We ran rev-vdW-DF2 on one Mg atom adsorbed on O-covered TiN(111) (1 ML O at the positions of the next N plane) (remark: the same calculation in r2SCAN+rVV10 missed its lab check on barriers; an idealized termination) and found that its hopping barrier along the easiest diffusion direction is 0.611 eV.